Calculated properties

We ran PBE+D4 on the LiAg3(100) surface in No. 139 (5.9-Å-thick slab) (remark: doubtful) and found that its density of states within about 0.2 eV of the Fermi level is 0.357 states/eV per atom. We ran PET-MAD-S 1.6 (machine-learned potential) on In6Ga4Al2As9N3 in P3m1 and found that its elastic constant C11 is -14.00 GPa, its elastic constant C12 is 179.2 GPa, its elastic constant C13 is 40.45 GPa, its elastic constant C33 is 149.2 GPa, its elastic constant C44 is 23.88 GPa and its highest zone-centre vibration of the computed cell is 545.9 cm⁻¹.